{"compound": "AuCrS₂", "space_group": "R-3m", "system": "-2% (10-10) biaxial strain", "method": "DFT-HSE06", "net spin moment [Bohr magnetons per atom]": 0.0}
{"compound": "Sr₄Au₄As₃P", "space_group": "Imm2", "system": "-1.5% (001) biaxial strain", "method": "DFT (LDA)", "remark": "doubtful: the gap is so narrow that the bands may be crossed or inverted", "calculated bandgap [eV]": 0.1}
{"compound": "sodium lutetium sulfide (NaLuS₂)", "space_group": "R-3m", "method": "DFT (LDA)", "remark": "doubtful: it includes the strain energy of another functional's geometry", "ΔH_f [eV atom⁻¹]": -1.9}
{"compound": "Ba₆InGaO₁₀", "space_group": "I-42m", "method": "DFT-PBEsol", "DOS within ~0.4 eV of E_F [states/eV per atom]": 1.051}
{"compound": "SnSi₆C₇", "space_group": "R3m", "method": "HISS+SOC", "calculated bandgap [eV]": 2.0}
{"compound": "Ca₂C₃", "space_group": "C2/m", "method": "DFT (LDA)", "remark": "doubtful: it includes the strain energy of another functional's geometry", "ΔH_f [eV atom⁻¹]": -0.2}
{"compound": "Hg₂ZnSeTe₂", "space_group": "I-4m2", "method": "PBEsol+D3", "atomic volume [Å³ per atom]": 29}
{"compound": "Ag₂GeCdCl₆", "space_group": "R3", "method": "MACE-MPA-0 (machine-learned potential)", "atomic volume [Å³ per atom]": 25}